Simulation summary

Within DFT-PBEsol, RbLiMgS2 in I-4m2 (on the lattice of KLiMgS2) is found to have a ⟨d_NN⟩ of 2.640 Å and an average nearest-neighbor distance at the 20-coordinate Rb site of 3.753 Å. F6IRb in R-3 (lattice fixed to that of CsIF6) was studied in HLE16, where its average ε_∞ equals 1.977, its isotropically averaged refractive index n(λ → ∞) equals 1.406 and its birefringence n_∥ − n_⊥ relative to the optic axis equals 0.021.